Formula	Space group	Case	Functional	Result	measured
L21 TiCu2Al	-	manganese substituting for titanium (MnTi), on 1 of 8 sublattice sites	r2SCAN meta-GGA	mean density of states in a window of roughly ±0.4 eV centred on EF 0.371 states/eV per atom; spin polarization ratio near the Fermi energy 8.33 %; total magnetization of the cell 4.83 μB; maximum atom-resolved spin moment 3.969 μB	-
(100) In2Ga2AlAs5 surface	I-4m2	8.2 Å thick film	HSE06 hybrid DFT	VBM depth below vacuum 5.37 eV	-
rutile (titanium dioxide)	-	(110) face, 13.0 Å thick film	HSE06 hybrid DFT	conduction band minimum below the vacuum level 4.78 eV	TiO2 (rutile, P42/mnm): electron affinity = 4 eV (single crystal, vacuum-reduced n-type, derived using Au work function 4.9 eV, Au Schottky barrier height)
BaCaZnAs2	Cmc21	(110) surface, 16.7 Å film	r2SCAN meta-GGA	conduction band minimum below the vacuum level 1.81 eV	-
YIrAl4Si2	P4/mmm	-	OFR2	mean density of states in a window of roughly ±0.4 eV centred on EF 0.302 states/eV per atom	-
InGa5N3As3	P3m1	C substituting for N (site 1 of 3), 1 in 12	r2SCAN meta-GGA	energy of substitution 1.20 eV	-
BaRh4SO7	R-3m	well-separated dopants	r2SCAN meta-GGA	pairwise interaction energy ΔE_int (positive = repulsive) -0.061 eV	-
(11-20) DyTlSe2 surface	R-3m	4.1 Å thick film	DFT (PBEsol)	total magnetic moment per atom 1.25 Bohr magnetons per atom	-
ScAgH4Cr2O10	P-1	niobium substituting for chromium (NbCr), on 1 of 6 sublattice sites	DFT (PBEsol)	total magnetization of the cell 1 μB; maximum atom-resolved spin moment 0.400 μB	-
Hf2CoAl8	Cmmm	indium substituting for aluminum (InAl) (site 1 of 3), on 1 of 24 sublattice sites	HSE06 hybrid DFT	mean density of states in a window of roughly ±0.4 eV centred on EF 0.290 states/eV per atom	-
Rb4O8ICl3	Imm2	-	r2SCAN meta-GGA	effective mass of electrons 0.90 m_0	-
Hf2Ti2Se5Te3	Pm	2D form, number of layers: 1	HSE06+D3(BJ)	vacuum work function 4.92 eV	-